Simulation summary

Compound & Symmetry & System & Functional & Remark & Result \\
\hline
CaAg10Zn2 & Fmmm & (001) surface & r2SCAN & - & E$_{vac}$ − E$_F$ 4.02 eV \\
Ba5 Ce4 O15 Zr1 & C2/m, no. 12 & (11$\bar{4}$) surface plane & r2SCAN & - & surface energy σ 0.93 J m-2 \\
In1 Sb1 Te3 & P2/m, no. 10 & - & r2SCAN+rVV10 & - & average volume per atom 31.9 Å3/atom \\
Al1 As1 S1 Zn1 & R3m, no. 160 & - & DD-r2SCANH with spin-orbit coupling & - & lowest direct band-to-band transition energy minus band gap in DD-r2SCANH 0.00 eV \\
Mg3 O4 Zn1 & Pmn2$_1$, no. 31 & - & BSE on r2SCAN & - & linear dichroism at the O 1s absorption edge 0.70 Mb; E$_{CBM}$ − E$_{peak}$ for the first O K-edge XANES peak (BSE) -2.0 eV \\
Ga1 Mg3 Ni2 & Fd$\bar{3}$m, no. 227 & - & r2SCAN & - & ρ 4.65 g/cc; energy above the convex hull of competing phases -38 meV/atom; atomization energy per atom 3.18 eV/atom; electronic density of states at the Fermi level N(E$_F$) 0.42 per eV per atom \\
SrAu3Al4 & P4/mmm & - & r2SCAN & - & calculated band gap 0.00 eV \\
As1 Sc4 Te3 & Cmmm, no. 65 & - & r2SCAN & - & ρ 5.44 g/cc; energy above the convex hull of competing phases 49 meV/atom; atomization energy per atom 4.62 eV/atom; electronic density of states at the Fermi level N(E$_F$) 0.54 per eV per atom \\
ilmenite-type MgSnO3 & R-3 & - & HSE06 & - & calculated E$_g$^dir 4.73 eV \\
La4GeP2 & Cmcm & - & r2SCAN & - & width of the energy window where the principal components of Re ε differ in sign 0.00 eV; chroma in the L*a*b* color space 4; lightness L* 65; a* (redness/greenness) 2; b* component in CIE L*a*b* color space -3; lowest plasma energy ħω_p over all polarisations 0.81 eV \\
Sb1 Sc1 Te3 & Pnma, no. 62 & - & HSE06+D3 & - & average volume per atom 30.0 Å3/atom \\
La7 Pt5 & C2/m, no. 12 & - & r2SCAN & - & net magnetic moment μ 0.00 Bohr magnetons per atom \\
Fe3AlSi2 & P4/mmm & - & r2SCAN & - & bulk modulus K 247 GPa \\
N1 Ta1 Zr1 & P4/nmm, no. 129 & - & the Boltzmann equation for a metal (on r2SCAN's electron-phonon coupling, with PBEsol's spin-orbit correction) & - & r2SCAN electron mean free path at 300 K, including any spin-orbit correction 6.5 nm; phonon contribution to the electrical resistivity at 300 K 22.22 μΩ-cm; r2SCAN resistivity of a square wire of width 8 nm at 300 K, including any spin-orbit correction 33.4 μΩ-cm; Drude relaxation time at 300 K (r2SCAN, with any spin-orbit correction) 8.5 fs; resistivity along the most resistive direction divided by that along the least resistive (r²SCAN, any spin-orbit correction included) 1.52; lowest principal value of ρ$_e$-ph at 300 K from r2SCAN with any correction for spin-orbit interaction 19.67 μΩ-cm \\
As1 Co1 S1 & P2$_1$3, no. 198 & - & r2SCAN & - & ΔH$_f$ -0.47 eV/atom \\
Gd1 Ge2 Mn1 O7 & Cmme, no. 67 & - & r2SCAN+U & without scattering by spins & a-axis lattice thermal conductivity κ$_{lat}$ at 300 K (r2SCAN+U, phonon BTE) 6.34 W/(m K); lattice thermal conductivity along the b axis at 300 K (BTE, r2SCAN+U) 6.42 W/(m K); lattice thermal conductivity along the c axis at 300 K (BTE, r2SCAN+U) 8.66 W/(m K); largest eigenvalue of κ$_{lat}$ (r2SCAN+U, phonon BTE, T = 300 K) 8.66 W/(m K); average κ$_L$ at 300 K without isotope scattering (r2SCAN+U, phonon BTE) 7.21 W/(m K) \\